DFT results

Formula, Space group, Case, Theory, Remark, Result
AlAs, -, "Be replacing Al paired with an As-site vacancy, defect charge 0, point group C3v", HSE06 at r²SCAN's lattice, -, mean Be–As distance over 3 neighbors of the defect Be atom in a 64-site cell with one k-point 2.215 Å
wurtzite GaN, P63mc, "As on N's site next to Li on Ga's site, charge +1, spin 1/2, about C1 symmetry, nucleus: Ga with 3 N at 1.91 to 1.94 Å and 1 As at 2.46 Å, 2.46 Å from the atom with the most spin", r²SCAN on HSE06 geometries, "a lower, rearranged state exists; the isotropic part lacks core polarization; in a test radical the isotropic part was over 25% off the all-electron value", "isotropic hf interaction constant a of ⁶⁹Ga 36.9 MHz; b(⁶⁹Ga) (axial hf term, A∥ = a + 2b) 16.0 MHz"
"vacancy-compensated Lu-doped Pca2₁ Hf0.5Zr0.5O2, Lu on 6.25% of cation sites and vacancies on 1.56% of O sites", -, "Hf15Zr15Lu2O63 SQS (one configuration), (001) film strained biaxially by +2%, collective polarization reversal, anions crossing the cation planes, Pbcm-mediated", GGA-PBEsol, the same calculation in r2SCAN+rVV10 missed its lab check; real films switch at far lower fields, "intrinsic switching field from the maximum slope of the energy path, forward 16.9 MV/cm; intrinsic coercive field from the maximum slope of the switching path, backward 16.1 MV/cm"
a single Co adatom on Cu(100) with W in a quarter of its top layer, -, -, GGA-PBEsol, "a lower site may have been missed; the adatom is metastable, as it's lower once it enters or rearranges the surface; the adatom is partly embedded, or the surface buckles under it; probably depends on the cell's size; the added element's arrangement is assumed", ΔE for adatom–surface atom exchange 0.518 eV
adsorbed N(CH3)3 on Al-terminated NiAl(100), -, -, r²SCAN+rVV10//rev-vdW-DF2, the same calculation in rev-vdW-DF2 missed its lab check, "surface binding energy of the adsorbate, E_b (negative if bound) -1.28 eV; E_form (ref. CH4(g), NH3(g), H2(g)) 1.68 eV"
reaction Ni(tmeda)* → Ni* + tmeda* on Ni/Si-terminated NiSi(010) (axes b < a < c), -, tmeda: tetramethylethylenediamine, harmonic transition-state theory on rev-vdW-DF2, this method missed its lab check on barriers, "log10(k_f/s⁻¹) at 200 °C 6.4; log10(k_f/s⁻¹) at 300 °C 7.7; log10(k_f/s⁻¹) at 400 °C 8.5; log10 of the reverse rate constant in s⁻¹ at 300 °C, per site at unit coverages 10.5"
TaN, P-62m, "Sn migration by the vacancy mechanism, on Ta's site, paired with a vacancy of Ta, rich limits set by the pure elements or spontaneous vacancies, ignoring other compounds", optB86b-vdW on r²SCAN geometries, the same calculation in r2SCAN missed its lab check; may not be converged with the cell's size; diffusion in real samples may be far faster, diffusion activation energy at the equilibrium vacancy concentration under Ta-rich conditions 7.47 eV; diffusion activation energy at the equilibrium vacancy concentration under N-rich conditions 4.79 eV
4H-SiC, -, "Si-on-C antisite defect paired with the H interstitial, at the h site of C, total magnetic moment 1 μ_B for q = 0 and 0 μ_B for q = -1, metastable configuration for q = -1", r²SCAN + one-dimensional multiphonon theory with HSE06 coupling, "one charge is never the lowest (negative U); such values missed their lab check badly, and real capture can be far faster", "electron-capture cross section of the 0 charge state at 300 K, direct multiphonon process 2.8e-15 cm²"
AlN, -, "B replacing Al paired with S replacing N, charge 0, spin 1/2, about Cs symmetry, nucleus: S with 3 Al at 2.18 to 2.21 Å, part of the defect, 2.52 Å from the atom with the most spin", r²SCAN on HSE06 geometries, this charge is never the stable one, e²Qq/h of ³³S 6.36 MHz; local spin population from Voronoi analysis 0.014 electrons
α-cristobalite SiO2(101) surface with 4.9 single silanol groups per nm², -, "band of the antisymmetric Si-C stretch of CH3 bonded to Si (mixed with the motion of the slab's own bonds; rock of CH3 bonded to Si; 2 modes per cell) at the reacting site before the step O-SiMe3* + HfCl4 → O-HfCl3* + SiMe3Cl (earlier: SiMe3(NMe2) binds at O-H and loses NMe2 as HNMe2), 1.6 nm² supercell", GGA-PBEsol, "not checked against measurements; less sure, as it couples to atoms that were held", infrared intensity per cell for polarization perpendicular to the surface 0.1 km/mol
*CH3 + *O → *CH2 + *OH on Ir(100), -, -, harmonic transition-state theory on r²SCAN+rVV10//rev-vdW-DF2, the same calculation in rev-vdW-DF2 missed its lab check on barriers, "log10 of the reverse rate constant in s⁻¹ at 300 °C, per site at unit coverages 3.0"
Ga dangling bond (two Sb and one O neighbours) near the interface of Al2O3 on Ga-terminated GaSb(001), -, "0.2 Å into the GaSb from interface 1, the upper cation-terminated (001) face of GaSb against Al2O3, total charge +1, reaction: Ga-H + H on an anion → bare Ga + H2", HSE06, one path at one site in one model; not checked against measurements, relative TS energy (reference: neutral dangling bond alone + H2 gas + hole at E_v of GaSb) 0.16 eV; E_FS relative to isolated DB⁰ + H2(g) + h⁺ at the GaSb VBM -0.06 eV
silicon-rich amorphous SiN:H containing 13 at.% hydrogen (modeled as Si52N56H16), -, "reaction Si-N + HCl → Si-Cl + H-N of one molecule with one Si-N bond, after reaction, 1.75 Å bond chosen as representative, attacked site SiH_1N_3, leaving N bound to 3 Si at 108° and 133° to the reacting bond", r²SCAN+rVV10, the glass is a bond-switching model, net charge on the attacked Si by Bader partitioning 2.95 e; AIM charge on the departing nitrogen atom -1.95 e; net atomic charge of the molecule's Cl from Bader analysis -0.77 e; Bader charge on the transferred H atom 0.41 e
pristine β-Si3N4(0001), -, "C atom (bonded to 3 H and C; 2.3 Å above the adsorbate-free surface's top heavy atom) of intact adsorbed SiH2(NEt2)2, adsorbed at a surface density of 0.67 × 10¹⁴ per cm²", r²SCAN ΔSCF on r²SCAN+rVV10 geometries, "its lab check passed, but had no case like this; the surface is metastable, as it has a lower form; partly dissociated, with a bond stretched by over 18%; at best metastable, as a reacted form is lower", "C 1s binding energy (referenced to the vacuum level of the adsorbate-free surface, calibrated to one measured line) 289.93 eV"
"hydroxylated monoclinic HfO2(-111), with 2.3 terminal OH and 2.3 bridging OH per nm²", -, "band of the bend of OH bonded to two Hf (mixed with the Hf-O stretch of OH bonded to Hf; the 5th highest in wavenumber of 7 such; one mode per cell) at the reacting site before the step O-H* + O-Hf(OH)3* → (O)2Hf(OH)2* + H2O (earlier: HfCl4 binds at O-H and loses Cl as HCl, then H2O replaces the grafted group's Cl with OH, releasing HCl (three times)), 1.3 nm² cell", GGA-PBEsol, such values missed their lab check in r2SCAN+rVV10, harmonic wavenumber 687 cm-1
amorphous ternary oxide containing gallium and zinc in a mole ratio of 1 to 2, -, "O atom (neighbours Ga at 1.84 Å (which has 4 O), Zn at 1.92 Å (4 O), Zn at 1.92 Å (4 O)), pristine, quenched model 6, 1 eV broadening, energies calibrated against the measured ZnO peak", LAK with a full core hole on r²SCAN geometries, not checked against measurements; a learned potential made the glass, O K-edge absorption intensity at the top of peak 1 of 2 (as a cross section) 0.86 Mb; O K-edge absorption cross section at the 2nd of 2 peaks 0.86 Mb